Calculated properties

Ta4Nb3W [P4/mmm, #123] (+1.6% uniaxial strain parallel to [100]) was studied in LDA, where its electronic DOS in a window of about ±0.2 eV centered on the Fermi energy equals 1.266 states/eV per atom.
CaSb [P63/mmc, #194] (+4.5% isotropic strain within the (0001) plane) was studied in HSE06 (remark: doubtful), where its strain energy per atom equals 33.80 meV per atom.
Within PBEsol, ordered MnP0.25As0.75 [Pm, #6] (under uniaxial strain of +3.6% in the [001] direction, other dimensions fixed) is found to have a ⟨d_NN⟩ of 2.329 Å, a shortest bond length from P to its first coordination sphere of 2.252 Å and a longest center-to-vertex distance in the P coordination polyhedron of 2.538 Å.
C4H12Sb10S8 [P-1, #2] (under an applied pressure of 2 GPa) was studied in vdW-DF, where its computed band gap E_g equals 0.7 eV.
AuSn2Te3 [Immm, #71] was studied in LAK, where its electronic DOS in a window of about ±0.2 eV centered on the Fermi energy equals 0.365 states/eV per atom.
Within HISS, Nb4W2RhCu [R-3m, #166] is found to have an average volume per atom of 16 Å³ per atom.
Sn4Ge3Si3 [Imm2] was studied in MS2, where its average volume per atom equals 26 Å³ per atom.
KRuO3 [Pm-3m, #221] was studied in HSE06, where its computed band gap E_g equals 0.0 eV.